P2/c ZnWO4(010) on Ibam Ba2ZnAs2(010)
functional: r2SCAN+rVV10
W_sep: 0.961 J/m2
shortest interatomic distance across the interface: 2.49 Å
interface dipole potential: 2.13 eV

hexagonal tungsten mononitride (101̄2) on top of hexagonal copper aluminum oxide (101̄0)
functional: r2SCAN+rVV10
shortest interatomic distance across the interface: 1.98 Å
interface dipole potential: 0.729 eV

Fm-3m TiN(100) on Pnma GaO2H(100)
functional: r2SCAN+rVV10 with HSE06 band edges
remark: this method failed a lab check: a barrier's change between two metals on one substrate
barrier height Φ_Bn: 0.209 eV
barrier height Φ_Bp: 5.32 eV

MoTeS/zirconium disulfide vdW heterojunction
functional: HSE06 with r2SCAN's spin-orbit shift
computed band gap E_g of ZrS₂: 1.98 eV
computed band gap E_g of MoTeS: 1.49 eV

cubic lithium antimonide (111) on top of rhombohedral alumina (011̄2), fit 2
functional: r2SCAN+rVV10 with HSE06 band edges
valence band offset E_v(Li₃Sb) − E_v(Al₂O₃): 5.01 eV
conduction band offset E_c(Li₃Sb) − E_c(Al₂O₃): -2.16 eV

rhombohedral aluminum fluoride (011̄2) on top of orthorhombic TcP₃ (100)
functional: r2SCAN+rVV10
W_sep: 0.898 J/m2
shortest interatomic distance across the interface: 2.24 Å
interface dipole potential: 1.66 eV

orthorhombic CsCuO (010) on top of hexagonal tungsten diselenide (0001), fit 2
functional: r2SCAN+rVV10 with HSE06 band edges
valence band offset E_v(CsCuO) − E_v(WSe₂): 0.748 eV
conduction band offset E_c(CsCuO) − E_c(WSe₂): 1.52 eV

Fm-3m Pt(111) on F-43m TiPtGe(110), fit 2
functional: r2SCAN+rVV10
shortest interatomic distance across the interface: 2.42 Å
interface dipole potential: 1.56 eV

Fd-3m Bi2Ir2O7(111) on R3m InSe(0001)
functional: r2SCAN+rVV10
shortest interatomic distance across the interface: 2.60 Å
interface dipole potential: -0.274 eV

Fm-3m Pt(100) on P4/nmm BaHCl(001)
functional: r2SCAN+rVV10
shortest interatomic distance across the interface: 2.45 Å
interface dipole potential: 1.27 eV

P63/mmc Sr(0001) on R-3 SbI3(0001)
functional: r2SCAN+rVV10
shortest interatomic distance across the interface: 3.27 Å
interface dipole potential: -1.68 eV

rhombohedral germanium telluride (112̄0) on top of tetragonal copper indium diselenide (101)
functional: r2SCAN+rVV10
W_sep: 0.502 J/m2
shortest interatomic distance across the interface: 2.48 Å
interface dipole potential: -0.364 eV

tetragonal strontium hydride bromide (001) on top of trigonal selenium (101̄0)
functional: r2SCAN+rVV10 with HSE06 band edges
valence band offset E_v(SrHBr) − E_v(Se): -1.34 eV
conduction band offset E_c(SrHBr) − E_c(Se): 1.86 eV

osmium/zinc telluride (001) metal-semiconductor junction
functional: r²SCAN
interface energy E_int: 2.13 J/m2

Ruddlesden-Popper Ba2SnO4 (space group I4/mmm)
functional: HSE
electron Fermi-surface complexity factor calculated with the HSE06 hybrid functional: 1
minimum eigenvalue of the electron effective mass tensor at the HSE06 level: 0.38 m₀
HSE06 conduction-band effective mass in the heavy-mass direction: 0.40 m₀
minimum vertical separation between the two lowest conduction bands near the CBM (HSE06): 1.28 eV
assured n-type complexity factor calculated with the HSE06 hybrid functional: 1
assured electron DOS mass m_de calculated with the HSE06 hybrid functional: 0.38 m₀

hexagonal tungsten mononitride (101̄2) on top of tetragonal Ba₂ZrO₄ (001), fit 2
functional: r2SCAN+rVV10
shortest interatomic distance across the interface: 1.91 Å
interface dipole potential: 3.46 eV

TiNb2C2 (space group R-3m), (0001) surface
functional: PET-MAD
machine learning force field (MLFF) energy of nondissociative H₂O adsorption at MLFF-relaxed geometries: -0.73 eV

Pm-3n V3Si(100) on R-3 BaSnF6(01-12)
functional: r2SCAN+rVV10 with HSE06 band edges
remark: this method failed a lab check: a barrier's change between two metals on one substrate
barrier height Φ_Bn: 0.811 eV
barrier height Φ_Bp: 6.94 eV

scandium/InGaP₂ (001) metal-semiconductor junction
functional: r2SCAN with HSE06 band edges
remark: this method failed a lab check: a barrier's change between two contacts on one III–V crystal; this method failed a lab check: a barrier's change between two nitrides or other such compounds on Si or Ge
barrier height Φ_Bn: 0.605 eV
barrier height Φ_Bp: 1.13 eV

trigonal CaZn₂P₂ (0001) on top of monoclinic arsenic telluride (100), fit 2
functional: r2SCAN+rVV10 with HSE06 band edges
valence band offset E_v(CaZn₂P₂) − E_v(As₂Te₃): 0.378 eV
conduction band offset E_c(CaZn₂P₂) − E_c(As₂Te₃): 1.21 eV

cubic iridium (110)/tetragonal tin dioxide (110) contact, fit 2
functional: r2SCAN+rVV10 with HSE06 band edges
remark: this method failed a lab check: a barrier's change between two metals on one substrate
barrier height Φ_Bn: 0.0144 eV
barrier height Φ_Bp: 2.84 eV

cubic SrTl (110)/tetragonal cadmium silicon arsenide (110) contact
functional: r2SCAN+rVV10 with HSE06 band edges
remark: this method failed a lab check: a barrier's change between two metals on one substrate
barrier height Φ_Bn: 0.644 eV
barrier height Φ_Bp: 0.809 eV

monoclinic yttrium oxyorthogermanate (101̄) on top of hexagonal SrIn₂P₂ (0001)
functional: r2SCAN+rVV10 with HSE06 band edges
valence band offset E_v(Y₂GeO₅) − E_v(SrIn₂P₂): -3.92 eV
conduction band offset E_c(Y₂GeO₅) − E_c(SrIn₂P₂): 0.944 eV

gallium telluride/germanium monohydride vdW heterojunction
functional: r2SCAN+rVV10 with HSE06 band edges
conduction band offset E_c(GaTe) − E_c(GeH): -0.367 eV